τ-B$_6$Co$_{21}$Hf$_2$; r²SCAN + spin-orbit coupling; spin magnetization: 1.10 T
CuMnNiZn [F$\bar{4}$3m, cubic]; r²SCAN + spin-orbit coupling; spin magnetization: 1.01 T
Co$_{23}$Hf$_6$ [Fm$\bar{3}$m, cubic]; r²SCAN + spin-orbit coupling; spin magnetization: 1.04 T [observed: saturation moment per atom 0.523 μB (Th6Mn23 type)]
C15 TaCo2 [Fd-3m]; r²SCAN + spin-orbit coupling; spin magnetization: 0.95 T
Co$_4$Pd$_3$ [I4/mmm, tetragonal]; r²SCAN + spin-orbit coupling; spin magnetization: 1.14 T
BiTi4S8 [F-43m]; r²SCAN + spin-orbit coupling; spin magnetization: 0.12 T
Al$_3$FeMn$_2$ [P4/mmm, tetragonal]; r²SCAN + spin-orbit coupling; spin magnetization: 0.43 T
Fe$_4$HfV [F$\bar{4}$3m, cubic]; r²SCAN + spin-orbit coupling; spin magnetization: 0.90 T
F$_6$KMoPb [P$\bar{3}$1c, trigonal]; r²SCAN + spin-orbit coupling; spin magnetization: 0.21 T
CoV [Pm$\bar{3}$m, cubic]; r²SCAN + spin-orbit coupling; spin magnetization: 0.95 T
MnAgAuZn [F-43m]; r²SCAN + spin-orbit coupling; spin magnetization: 0.80 T
VFe4Au [F-43m]; r²SCAN + spin-orbit coupling; spin magnetization: 1.14 T
AlMnSc$_2$ [P4/mmm, tetragonal]; r²SCAN + spin-orbit coupling; spin magnetization: 0.45 T
Fe$_2$Sc$_3$Zn [P4/mmm, tetragonal]; r²SCAN + spin-orbit coupling; spin magnetization: 0.33 T
CuFeRh [P4/nmm, tetragonal]; r²SCAN + spin-orbit coupling; spin magnetization: 1.21 T
Bi25FeO40 [P23]; r²SCAN + spin-orbit coupling; spin magnetization: 0.05 T